Calculated properties

Within r2SCAN, Pt2Pd4La2Si (I4/mmm) is found to have an interband part of Im ε(ω) at a photon energy of 0.5 eV of 88, an interband part of Im ε(ω) at a photon energy of 0.75 eV of 45, an interband part of Im ε(ω) at a photon energy of 1 eV of 33, an interband part of Im ε(ω) at a photon energy of 1.25 eV of 29, an interband part of Im ε(ω) at a photon energy of 1.5 eV of 25 and an interband part of Im ε(ω) at a photon energy of 2 eV of 16.
Within r2SCAN, IrCo2Fe (P4/mmm) is found to have an interband part of Im ε(ω) at a photon energy of 0.5 eV of 39, an interband part of Im ε(ω) at a photon energy of 0.75 eV of 36, an interband part of Im ε(ω) at a photon energy of 1 eV of 39, an interband part of Im ε(ω) at a photon energy of 1.25 eV of 41, an interband part of Im ε(ω) at a photon energy of 1.5 eV of 34 and an interband part of Im ε(ω) at a photon energy of 2 eV of 28.
Within r2SCAN, IrRh3Ca2As4 (P-4m2) is found to have an interband part of Im ε(ω) at a photon energy of 0.5 eV of 61, an interband part of Im ε(ω) at a photon energy of 0.75 eV of 45, an interband part of Im ε(ω) at a photon energy of 1 eV of 29, an interband part of Im ε(ω) at a photon energy of 1.25 eV of 24, an interband part of Im ε(ω) at a photon energy of 1.5 eV of 22 and an interband part of Im ε(ω) at a photon energy of 2 eV of 13.
Bi2AgPd9 (P4/mmm) was studied in r2SCAN, where its interband part of Im ε(ω) at a photon energy of 3 eV equals 12 and its interband part of Im ε(ω) at a photon energy of 5 eV equals 5.9.
Within r2SCAN, Cu2CaSr2 (P4/mbm) is found to have an interband part of Im ε(ω) at a photon energy of 0.5 eV of 71, an interband part of Im ε(ω) at a photon energy of 0.75 eV of 51, an interband part of Im ε(ω) at a photon energy of 1 eV of 42, an interband part of Im ε(ω) at a photon energy of 1.25 eV of 27, an interband part of Im ε(ω) at a photon energy of 1.5 eV of 16 and an interband part of Im ε(ω) at a photon energy of 2 eV of 7.4.
Within r2SCAN, ZnNi4La2Ge3 (P-4m2) is found to have an interband part of Im ε(ω) at a photon energy of 3 eV of 10 and an interband part of Im ε(ω) at a photon energy of 5 eV of 7.8.
Within r2SCAN, Pt3BiO6 (Cmmm) is found to have an interband part of Im ε(ω) at a photon energy of 3 eV of 7.3 and an interband part of Im ε(ω) at a photon energy of 5 eV of 7.5.
Ti3PN (Cmcm) was studied in r2SCAN, where its interband part of Im ε(ω) at a photon energy of 3 eV equals 12 and its interband part of Im ε(ω) at a photon energy of 5 eV equals 10.
Within r2SCAN, La4RuIr2 (C2/m) is found to have an interband part of Im ε(ω) at a photon energy of 0.5 eV of 38, an interband part of Im ε(ω) at a photon energy of 0.75 eV of 29, an interband part of Im ε(ω) at a photon energy of 1 eV of 28, an interband part of Im ε(ω) at a photon energy of 1.25 eV of 27, an interband part of Im ε(ω) at a photon energy of 1.5 eV of 28 and an interband part of Im ε(ω) at a photon energy of 2 eV of 23.
Within r2SCAN, Ag2Zr3Hf (P4mm) is found to have an interband part of Im ε(ω) at a photon energy of 0.5 eV of 37, an interband part of Im ε(ω) at a photon energy of 0.75 eV of 42, an interband part of Im ε(ω) at a photon energy of 1 eV of 32, an interband part of Im ε(ω) at a photon energy of 1.25 eV of 27, an interband part of Im ε(ω) at a photon energy of 1.5 eV of 31 and an interband part of Im ε(ω) at a photon energy of 2 eV of 24.
Nb5Ge (Cmmm) was studied in r2SCAN, where its interband part of Im ε(ω) at a photon energy of 3 eV equals 20 and its interband part of Im ε(ω) at a photon energy of 5 eV equals 15.
In4RhNiSr2 (Amm2) was studied in r2SCAN, where its interband part of Im ε(ω) at a photon energy of 3 eV equals 12 and its interband part of Im ε(ω) at a photon energy of 5 eV equals 5.4.
Within r2SCAN, Dy3Pt2Ga9 (Immm) is found to have an interband part of Im ε(ω) at a photon energy of 0.5 eV of 33, an interband part of Im ε(ω) at a photon energy of 0.75 eV of 29, an interband part of Im ε(ω) at a photon energy of 1 eV of 33, an interband part of Im ε(ω) at a photon energy of 1.25 eV of 31, an interband part of Im ε(ω) at a photon energy of 1.5 eV of 29 and an interband part of Im ε(ω) at a photon energy of 2 eV of 24.
Sn3InNi4Sr2 (P-4m2) was studied in r2SCAN, where its interband part of Im ε(ω) at a photon energy of 3 eV equals 7.0 and its interband part of Im ε(ω) at a photon energy of 5 eV equals 5.5.
Within r2SCAN, Au2Sr3Ge2 (C2/m) is found to have an interband part of Im ε(ω) at a photon energy of 3 eV of 8.5 and an interband part of Im ε(ω) at a photon energy of 5 eV of 5.7.
Ir2Y2Si (C2/c) was studied in r2SCAN, where its interband part of Im ε(ω) at a photon energy of 3 eV equals 14 and its interband part of Im ε(ω) at a photon energy of 5 eV equals 8.1.